crystal, symmetry, system, theory, remark, result
PbSnF2Cl2, "P4mm, tetragonal", -, LDA, -, harmonic mean of the directional hole effective masses 1.062 m_e
Ti3MoS8, "P-6m2, hexagonal", uniaxially strained by +2.4% along [11-20], GFN1-xTB (tight binding), doubtful: this method may have relaxed the cell to another structure than the given one, uniaxial stress (tension positive) 2.422 GPa
VIrSi2, "Pmc21, orthorhombic", -, PBEsol, "doubtful: the average over energy may be far from the value at the Fermi level itself, and can even change the other way", density of states within about 0.2 eV of the Fermi energy 0.494 states/eV per atom
Hf2TaNiSi4, Pm, -, PBE, -, V/N 15.6 A^3/atom